Calculated properties

S4TaW in Pmma, two-dimensional crystal, 4 monolayers; r²SCAN+SOC; work function φ: 6.0 eV
α-N4Si3, Sb incorporated on the Si sublattice (site 2 of 2), 1 out of 12; WC (remark: doubtful: it includes the strain energy of another functional's geometry); ΔE_sub: 7.1 eV
Cu3In2O6Sc in C2/m, (010) surface, 4.9 Å thick film; PBEsol; ionization energy: 4.6 eV
CNTi2 in P4/mmm, (110) surface, 4.3 Å thick film; MACE-MPA-0 (machine-learned potential); surface energy σ: 2.1 J/m^2
ω-Zr, (0001) surface, 14.7 Å thick film; PBE; work function φ: 3.4 eV; vs lab value: Zr (P63/mmc): work function 4.1 eV (thermionic emission)
SSe3SnV in Cm, two-dimensional crystal, 2 monolayers; PBE+D3(BJ); cleaving energy: 0.5 J/m^2
Pb5SSe4 in Immm; PBE (remark: without LO-TO splitting); ω_max(Γ): 180 cm-1
Hf3S8Zr in P-3m1, two-dimensional crystal, 2 monolayers; PBE+D3(BJ); CBM effective mass: 0.42 m_0